Simulation summary

1. Nd₂Cu₂Cd in No. 65: r²SCAN atomic volume 22.9 Å^3/atom
2. Ba₂MgAs₂ in No. 36, at a temperature of 600 K: r2SCAN+rVV10 frequency ω at which the normalized cumulative κ_L of 100 nm grains reaches 50% 39 cm^-1, frequency ω at which the normalized cumulative κ_L of 100 nm grains reaches 90% 96 cm^-1
3. TlBO₂ (thallium(I) metaborate) in No. 76, inner-shell 1s electrons of O atoms, reference: IrO2, in space group 136: r²SCAN VBM-referenced binding energy (BE) 529.34 eV, core-level ΔE_b -0.66 eV, initial-state core-level shift -2.92 eV, screening correction to the initial-state core-level shift 2.27 eV
4. Cu₂HgSnTe₄ in No. 121, conduction electrons: HSE06+SOC thermoelectric power (TEP) at 900 K with doping of 1e+18 per cubic centimetre -99 μV/K, thermoelectric power (TEP) at 900 K with doping of 1e+19 per cubic centimetre -166 μV/K, thermoelectric power (TEP) at 900 K with doping of 1e+20 per cubic centimetre -124 μV/K
5. ZrCu2Zn3 in P6/mmm: r²SCAN intrinsic resistivity at 300 K 26.0 uOhm cm
6. BaO (baria) in No. 194: r2SCAN+rVV10 rms vibrational amplitude of barium along a single axis at T = 0 K 0.039 Å, rms vibrational amplitude of oxygen along a single axis at T = 0 K 0.070 Å
7. Na₅P₃O₁₀ (pentasodium triphosphate) in No. 15, p-type carriers: r2SCAN+SOC (remark: The holes are so heavy that they may hop rather than move in bands, which the calculation assumes) maximum PF/τ at 300 K 9.1 ×10¹⁰ W/(m K² s), maximum PF/τ at 600 K 9.5 ×10¹⁰ W/(m K² s), maximum PF/τ at 900 K 8.2 ×10¹⁰ W/(m K² s)
8. Na₂PbP₂O₇ in No. 2: r²SCAN electronic contribution to the dielectric constant 2.91, ε_ionic 8.13, optical refractive index 1.71, Δn 0.069, reflectance R (hν < E_g) 0.068, electronic polarisability 14.7 Å³ per formula unit
9. Mg₁₄ZnIn in No. 123: r²SCAN phonon energy at 50% accumulation of the 77 K electrical resistivity 10 meV
10. Sr2Ca2Bi2S in I4/mmm: r2SCAN and r2SCAN+rVV10 static ε_r 24.6
11. HgCd₃Te₄ in No. 121: r2SCAN+SOC (remark: The undoped crystal's own electrons and holes change the coefficient by 10 μV/K or more up to 10¹⁸ per cm³ at 600 K and up to 10¹⁹ at 900 K, and the second set's often at heavier doping and lower temperature too. Those values hang on the gap, and on giving electrons and holes the same relaxation time. r2SCAN usually makes a gap too narrow. HSE06 gives these bands a gap of 0.87 eV) σ/τ at zero doping and T = 300 K 4.9e-05 ×10¹⁸ per Ω m s, σ/τ at zero doping and T = 600 K 0.020 ×10¹⁸ per Ω m s, σ/τ at zero doping and T = 900 K 0.18 ×10¹⁸ per Ω m s
12. LaMg2TaN4 in Pmn21: r²SCAN (remark: signs depend on the cell's orientation) SHG coefficient d33 -8.10 pm/V, SHG coefficient d31 7.36 pm/V, SHG coefficient d32 3.53 pm/V
13. SnS2 in R-3m, at 600 K: r2SCAN+rVV10 cubic force at classical thermal amplitudes (% of harmonic) 22, Γ_4ph as a percentage of Γ_total for heat-carrying phonons 7, Wigner coherence term as a percentage of total κ_L 3
14. LaYO3 in P21/m, holes: HSE06+SOC thermoelectric power (TEP) at 900 K with doping of 1e+18 per cubic centimetre 822 μV/K, thermoelectric power (TEP) at 900 K with doping of 1e+19 per cubic centimetre 623 μV/K, thermoelectric power (TEP) at 900 K with doping of 1e+20 per cubic centimetre 425 μV/K, thermoelectric power (TEP) at 900 K with doping of 1e+21 per cubic centimetre 227 μV/K
15. Ce2AuP2O in P-1: r²SCAN formation energy from the elements -1.90 eV/atom
16. Tb₇MnI₁₂ in No. 148, at a temperature of 300 K: r2SCAN+rVV10 ω at 50% κ_ph accumulation 20 cm^-1, ω at 90% κ_ph accumulation 64 cm^-1